Ba2SrZr3O9 (space group Cmmm), at 5 GPa by PET-OMat-S (machine-learned potential) -> cell volume per atom 14.5 Å^3/atom